Computed values

## tetragonal Ni2Ir2Pt [#139]
r2SCAN meta-GGA results
largest local moment: 0.75 μB
magnetization: 0.00 T
abs(P(EF)): 0.00 %
min(E_non-FM) − EFM: -13.3 meV per magnetic atom